Simulation summary

Within r²SCAN, Ga impurity in the Σ5 (001) twist GB of fcc Cu (substituting on the most compressed Cu site, one solute atom per 0.64 nm²) (remark: this method missed its lab check) is found to have a segregation energy from a substitutional site in bulk Cu (negative if bound) of 0.04 eV.